{"formula": "zinc telluride", "sg": "F-43m", "xc": "PBEsol (partly with r2SCAN force constants) + 3- and 4-phonon and isotope scattering", "remark": "not checked against measurements", "average phonon scattering rate at 0.5 THz and 300 K [ns⁻¹]": 3.6, "average phonon scattering rate at 1 THz and 300 K [ns⁻¹]": 6.0, "average phonon scattering rate at 1.5 THz and 300 K [ns⁻¹]": 62, "average phonon scattering rate at 2 THz and 300 K [ns⁻¹]": 82}